Formula & System & Functional & Remark & Result \\
\hline
the reaction CHCCCH* → CHCCC* + H* on Mo(110) & - & harmonic transition-state theory on rev-vdW-DF2 & this method missed its lab check on barriers & log10 k$_{fwd}$ (s⁻¹) at 200 °C 4.9; log10 k$_{fwd}$ (s⁻¹) at 300 °C 6.4; log10 k$_{fwd}$ (s⁻¹) at 400 °C 7.4; log10 of the backward rate constant in site⁻¹ s⁻¹ at 300 °C and unit coverages 4.0; log10 of the fraction of gas-phase collisions with the surface that lead to reaction at 300 °C 0.0 \\
elementary step CHCHCHCHCCHC* + O* → CCHCHCHCCHC* + OH* on Rh(111) & - & harmonic transition-state theory on optB88-vdW//rev-vdW-DF2 & the same calculation in rev-vdW-DF2 missed its lab check on barriers & log10 of the forward rate coefficient in s⁻¹ per surface site at 200 °C, for unit coverages of the reactants -1.1; log10 of the forward rate coefficient in s⁻¹ per surface site at 300 °C, for unit coverages of the reactants 1.5; log10 of the forward rate coefficient in s⁻¹ per surface site at 400 °C, for unit coverages of the reactants 3.3; log10 of the backward rate constant in site⁻¹ s⁻¹ at 300 °C and unit coverages 2.3 \\
formation of Rh(PF3)2* and AlCl* from RhCl(PF3)2* and Al* on the Al/Rh-terminated RhAl (110) facet & - & harmonic transition-state theory on rev-vdW-DF2 & this method missed its lab check on barriers & log10 of the forward rate coefficient in s⁻¹ per surface site at 200 °C, for unit coverages of the reactants 11.2; log10 of the forward rate coefficient in s⁻¹ per surface site at 300 °C, for unit coverages of the reactants 11.4; log10 of the forward rate coefficient in s⁻¹ per surface site at 400 °C, for unit coverages of the reactants 11.7; log10 of the backward rate constant in site⁻¹ s⁻¹ at 300 °C and unit coverages -3.1 \\
the reaction CH3C(CH2)N* → CH3C(CH)N* + H* on W(110) & - & harmonic transition-state theory on rev-vdW-DF2 & this method missed its lab check on barriers & log10 k$_{fwd}$ (s⁻¹) at 200 °C 10.4; log10 k$_{fwd}$ (s⁻¹) at 300 °C 10.9; log10 k$_{fwd}$ (s⁻¹) at 400 °C 11.2; log10 of the backward rate constant in site⁻¹ s⁻¹ at 300 °C and unit coverages 5.2 \\
the reaction HCl* → Cl* + H* on Al-terminated θ-CuAl2(001) & - & harmonic transition-state theory on r2SCAN+rVV10//rev-vdW-DF2 & the same calculation in rev-vdW-DF2 missed its lab check on barriers & log10 k$_{fwd}$ (s⁻¹) at 200 °C 12.2; log10 k$_{fwd}$ (s⁻¹) at 300 °C 12.2; log10 k$_{fwd}$ (s⁻¹) at 400 °C 12.1; log10 of the backward rate constant in site⁻¹ s⁻¹ at 300 °C and unit coverages -0.3; log10 of the fraction of gas-phase collisions with the surface that lead to reaction at 300 °C -0.4 \\
surface reaction MoI$_4$* + SiH$_3$* ⟶ MoI$_3$* + SiH$_3$I* on the Si-terminated tetragonal MoSi$_2$(112) slab & - & harmonic transition-state theory on r2SCAN+rVV10//rev-vdW-DF2 & the same calculation in rev-vdW-DF2 missed its lab check on barriers; a lower path, on which other bonds change too, may exist; no saddle, as the path falls straight to the products; further bonds break past the saddle & log10 of the forward rate coefficient in s⁻¹ per surface site at 200 °C, for unit coverages of the reactants 6.6; log10 of the forward rate coefficient in s⁻¹ per surface site at 300 °C, for unit coverages of the reactants 7.3; log10 of the forward rate coefficient in s⁻¹ per surface site at 400 °C, for unit coverages of the reactants 7.8; log10 of the backward rate constant in site⁻¹ s⁻¹ at 300 °C and unit coverages 2.2 \\
reaction Rh(Cp)* → Rh(cyclo[CCHCHCHCH])* + H* on Si-terminated MnP-type RhSi(011) (axes b < a < c) & - & harmonic transition-state theory on r2SCAN+rVV10//rev-vdW-DF2 & the same calculation in rev-vdW-DF2 missed its lab check on barriers; the barrier may be too low, as DFT didn't follow the whole path & log10 k$_{fwd}$ (s⁻¹) at 200 °C -5.6; log10 k$_{fwd}$ (s⁻¹) at 300 °C -2.5; log10 k$_{fwd}$ (s⁻¹) at 400 °C -0.3; log10 of the backward rate constant in site⁻¹ s⁻¹ at 300 °C and unit coverages 1.0 \\
the reaction Ni(CO)4* → Ni(CO)3* + CO* on Ni/Si-terminated NiSi(111) precovered with 2.6 Si per nm² & 1.16 nm² cell & harmonic transition-state theory on optB88-vdW//rev-vdW-DF2 & the same calculation in rev-vdW-DF2 missed its lab check on clean surfaces' barriers; only an estimate, as no saddle converged; may be too fast, as any rise to the separated fragments isn't counted & log10 k$_{fwd}$ (s⁻¹) at 200 °C 3.9; log10 k$_{fwd}$ (s⁻¹) at 300 °C 5.2; log10 k$_{fwd}$ (s⁻¹) at 400 °C 6.2; log10 of the fraction of gas-phase collisions with the surface that lead to reaction at 300 °C -6.6 \\
the reaction SiI* + H* → HI* + Si* on Si-terminated NbSi2(10-12) & - & harmonic transition-state theory on rev-vdW-DF2 & this method missed its lab check on barriers; a pose with a barely broken bond is lower; the saddle is mainly another motion than the bond's breaking & log10 of the forward rate coefficient in s⁻¹ per surface site at 200 °C, for unit coverages of the reactants -6.9; log10 of the forward rate coefficient in s⁻¹ per surface site at 300 °C, for unit coverages of the reactants -3.2; log10 of the forward rate coefficient in s⁻¹ per surface site at 400 °C, for unit coverages of the reactants -0.6 \\
the reaction (CH3)3CNH* → (CH3)3CN* + H* on Si-terminated Mo3Si(110) & - & harmonic transition-state theory on rev-vdW-DF2 & this method missed its lab check on barriers & log10 k$_{fwd}$ (s⁻¹) at 200 °C 2.4; log10 k$_{fwd}$ (s⁻¹) at 300 °C 4.3; log10 k$_{fwd}$ (s⁻¹) at 400 °C 5.6; log10 of the backward rate constant in site⁻¹ s⁻¹ at 300 °C and unit coverages 5.0 \\
the reaction SiHCH3* → CH3* + SiH* on Si-terminated TiSi(210) (axes b < c < a) & - & harmonic transition-state theory on RPBE//rev-vdW-DF2 & - & log10 k$_{fwd}$ (s⁻¹) at 200 °C -2.4; log10 k$_{fwd}$ (s⁻¹) at 300 °C 0.3; log10 k$_{fwd}$ (s⁻¹) at 400 °C 2.2; log10 of the backward rate constant in site⁻¹ s⁻¹ at 300 °C and unit coverages 9.5 \\
SiBrCl$_2$(ads) → SiBrCl(ads) + Cl(ads) on Si-terminated tetragonal WSi$_2$(112) & - & harmonic transition-state theory on rev-vdW-DF2 & this method missed its lab check on barriers & log10 k$_{fwd}$ (s⁻¹) at 200 °C 10.7; log10 k$_{fwd}$ (s⁻¹) at 300 °C 11.0; log10 k$_{fwd}$ (s⁻¹) at 400 °C 11.2; log10 of the backward rate constant in site⁻¹ s⁻¹ at 300 °C and unit coverages 7.1 \\
dissociation of adsorbed Mo(NH$_2$)F$_5$ into adsorbed Mo(NH$_2$)F$_4$ and F on Mo/N-terminated β-Mo$_2$N(001) & - & harmonic transition-state theory on r2SCAN+rVV10//rev-vdW-DF2 & the same calculation in rev-vdW-DF2 missed its lab check on barriers; may include the slab's own magnetism & log10 k$_{fwd}$ (s⁻¹) at 200 °C 7.6; log10 k$_{fwd}$ (s⁻¹) at 300 °C 8.4; log10 k$_{fwd}$ (s⁻¹) at 400 °C 9.0; log10 of the backward rate constant in site⁻¹ s⁻¹ at 300 °C and unit coverages -11.0 \\
reaction IrO(hfac)* → Ir(hfac)* + O* on Ir(111) & hfac: hexafluoroacetylacetonate & harmonic transition-state theory on optB88-vdW//rev-vdW-DF2 & the same calculation in rev-vdW-DF2 missed its lab check on barriers & log10 k$_{fwd}$ (s⁻¹) at 200 °C 7.4; log10 k$_{fwd}$ (s⁻¹) at 300 °C 8.6; log10 k$_{fwd}$ (s⁻¹) at 400 °C 9.5; log10 of the backward rate constant in site⁻¹ s⁻¹ at 300 °C and unit coverages 6.7 \\
decomposition SiI$_3$CH$_2$CHCH$_2$* → SiI$_2$CH$_2$CHCH$_2$* + I* over Ni-terminated δ-Ni$_2$Si(100), indexed with b < a < c & - & harmonic transition-state theory on r2SCAN+rVV10//rev-vdW-DF2 & the same calculation in rev-vdW-DF2 missed its lab check on barriers & log10 k$_{fwd}$ (s⁻¹) at 200 °C 8.1; log10 k$_{fwd}$ (s⁻¹) at 300 °C 8.9; log10 k$_{fwd}$ (s⁻¹) at 400 °C 9.4; log10 of the backward rate constant in site⁻¹ s⁻¹ at 300 °C and unit coverages -13.5; log10 of the fraction of gas-phase collisions with the surface that lead to reaction at 300 °C 0.0 \\
the reaction cyclo[C(C(C)2)CHCHC(CH2)CHCH]* → cyclo[C(CC)CHCHC(CH2)CHCH]* + C* on Ru(0001) & - & harmonic transition-state theory on optB88-vdW//rev-vdW-DF2 & the same calculation in rev-vdW-DF2 missed its lab check on barriers & log10 k$_{fwd}$ (s⁻¹) at 200 °C 3.0; log10 k$_{fwd}$ (s⁻¹) at 300 °C 4.8; log10 k$_{fwd}$ (s⁻¹) at 400 °C 6.1; log10 of the backward rate constant in site⁻¹ s⁻¹ at 300 °C and unit coverages 3.7 \\
elementary step CH$_3$CH$_2$CH$_2$* → CH$_3$CH$_2$CH* + H* over the silicon-terminated (021) facet of C49-phase TiSi$_2$ (axis convention a < c < b) & - & harmonic transition-state theory on rev-vdW-DF2 & this method missed its lab check on barriers & log10 k$_{fwd}$ (s⁻¹) at 200 °C 4.3; log10 k$_{fwd}$ (s⁻¹) at 300 °C 5.8; log10 k$_{fwd}$ (s⁻¹) at 400 °C 6.8; log10 of the backward rate constant in site⁻¹ s⁻¹ at 300 °C and unit coverages 8.9 \\
the reaction Ta(N(CH3)2)2* → Ta(CH3NCH2)(N(CH3)2)* + H* on Al-terminated Al3Ta(110) & - & harmonic transition-state theory on RPBE//rev-vdW-DF2 & the barrier may be too low, as DFT didn't follow the whole path & log10 k$_{fwd}$ (s⁻¹) at 200 °C 9.7; log10 k$_{fwd}$ (s⁻¹) at 300 °C 10.2; log10 k$_{fwd}$ (s⁻¹) at 400 °C 10.5; log10 of the backward rate constant in site⁻¹ s⁻¹ at 300 °C and unit coverages 9.6 \\
the reaction Ru(CH3C(O)CC(CH3)O)* → Ru* + CH3C(O)CC(CH3)O* on Al-terminated RuAl(100) & - & harmonic transition-state theory on r2SCAN+rVV10//rev-vdW-DF2 & the same calculation in rev-vdW-DF2 missed its lab check on barriers & log10 k$_{fwd}$ (s⁻¹) at 200 °C 3.9; log10 k$_{fwd}$ (s⁻¹) at 300 °C 5.5; log10 k$_{fwd}$ (s⁻¹) at 400 °C 6.6; log10 of the backward rate constant in site⁻¹ s⁻¹ at 300 °C and unit coverages 3.1 \\
dissociation of adsorbed HCO into CO* and H* on Si-terminated TaSi$_2$(10-12) & - & harmonic transition-state theory on optB88-vdW//rev-vdW-DF2 & the same calculation in rev-vdW-DF2 missed its lab check on barriers; the surface itself rearranges & log10 k$_{fwd}$ (s⁻¹) at 200 °C 5.6; log10 k$_{fwd}$ (s⁻¹) at 300 °C 7.0; log10 k$_{fwd}$ (s⁻¹) at 400 °C 8.0; log10 of the backward rate constant in site⁻¹ s⁻¹ at 300 °C and unit coverages 3.7 \\
the reaction Ti(NH)I3* → TiNI3* + H* on N/Ti-terminated TiN(100) & - & harmonic transition-state theory on r2SCAN+rVV10//rev-vdW-DF2 & the same calculation in rev-vdW-DF2 missed its lab check on barriers & log10 k$_{fwd}$ (s⁻¹) at 200 °C -3.1; log10 k$_{fwd}$ (s⁻¹) at 300 °C -0.3; log10 k$_{fwd}$ (s⁻¹) at 400 °C 1.6; log10 of the backward rate constant in site⁻¹ s⁻¹ at 300 °C and unit coverages 6.3 \\
the reaction CH2CHC* → CH2* + CHC* on Co/Si-terminated CoSi(100) & - & harmonic transition-state theory on RPBE//rev-vdW-DF2 & - & log10 k$_{fwd}$ (s⁻¹) at 200 °C -2.4; log10 k$_{fwd}$ (s⁻¹) at 300 °C 0.3; log10 k$_{fwd}$ (s⁻¹) at 400 °C 2.2; log10 of the backward rate constant in site⁻¹ s⁻¹ at 300 °C and unit coverages 4.6 \\
dissociation of adsorbed CH$_3$N into CH$_3$* and N* on Si-terminated CoSi$_2$(111) & - & harmonic transition-state theory on RPBE//rev-vdW-DF2 & the surface itself rearranges & log10 k$_{fwd}$ (s⁻¹) at 200 °C -12.7; log10 k$_{fwd}$ (s⁻¹) at 300 °C -8.2; log10 k$_{fwd}$ (s⁻¹) at 400 °C -5.1 \\
reaction Al(dmap)Cl* → AlCl* + dmap* on Al/Ni-terminated NiAl(110) & dmap: 1-dimethylamino-2-propoxide & harmonic transition-state theory on RPBE//rev-vdW-DF2 & DFT didn't follow the whole path & log10 k$_{fwd}$ (s⁻¹) at 200 °C -1.6; log10 k$_{fwd}$ (s⁻¹) at 300 °C 1.0; log10 k$_{fwd}$ (s⁻¹) at 400 °C 2.8; log10 of the backward rate constant in site⁻¹ s⁻¹ at 300 °C and unit coverages 10.3 \\
reaction AlCpI2* → AlI2* + (Cp)* on Al/Sc-terminated Al3Sc(111) & - & harmonic transition-state theory on rev-vdW-DF2 & this method missed its lab check on barriers & log10 k$_{fwd}$ (s⁻¹) at 200 °C 10.0; log10 k$_{fwd}$ (s⁻¹) at 300 °C 10.5; log10 k$_{fwd}$ (s⁻¹) at 400 °C 10.8; log10 of the backward rate constant in site⁻¹ s⁻¹ at 300 °C and unit coverages 6.7; log10 of the fraction of gas-phase collisions with the surface that lead to reaction at 300 °C 0.0 \\
fluorine transfer from adsorbed hfac to the Cu(111) surface to form CF$_2$C(O)CHC(CF$_3$)O* + F* & hfac: hexafluoroacetylacetonate & harmonic transition-state theory on RPBE//rev-vdW-DF2 & - & log10 k$_{fwd}$ (s⁻¹) at 200 °C -1.2; log10 k$_{fwd}$ (s⁻¹) at 300 °C 1.2; log10 k$_{fwd}$ (s⁻¹) at 400 °C 2.9; log10 of the backward rate constant in site⁻¹ s⁻¹ at 300 °C and unit coverages 7.2 \\
reaction TiCpCl3* → TiCpCl2* + Cl* on Al-terminated Al3Ti(110) & - & harmonic transition-state theory on rev-vdW-DF2 & this method missed its lab check on barriers & log10 k$_{fwd}$ (s⁻¹) at 200 °C 9.0; log10 k$_{fwd}$ (s⁻¹) at 300 °C 9.5; log10 k$_{fwd}$ (s⁻¹) at 400 °C 9.9; log10 of the backward rate constant in site⁻¹ s⁻¹ at 300 °C and unit coverages 2.7; log10 of the fraction of gas-phase collisions with the surface that lead to reaction at 300 °C -0.2 \\
Ta(HCl)(NH)Cl$_2$(ads) → Ta(NH)Cl$_2$(ads) + HCl(ads) on ε-TaN(10-11) (N termination) & - & harmonic transition-state theory on r2SCAN+rVV10//rev-vdW-DF2 & the same calculation in rev-vdW-DF2 missed its lab check on barriers; a reactant or product has no intact minimum & log10 k$_{fwd}$ (s⁻¹) at 200 °C 5.1; log10 k$_{fwd}$ (s⁻¹) at 300 °C 6.4; log10 k$_{fwd}$ (s⁻¹) at 400 °C 7.3 \\
CHCHCH(a) → C$_2$H$_2$(a) + CH(a), CoAl(110), Al/Co termination & - & harmonic transition-state theory on optB88-vdW//rev-vdW-DF2 & the same calculation in rev-vdW-DF2 missed its lab check on barriers & log10 k$_{fwd}$ (s⁻¹) at 200 °C 8.3; log10 k$_{fwd}$ (s⁻¹) at 300 °C 9.2; log10 k$_{fwd}$ (s⁻¹) at 400 °C 9.8; log10 of the backward rate constant in site⁻¹ s⁻¹ at 300 °C and unit coverages 2.2 \\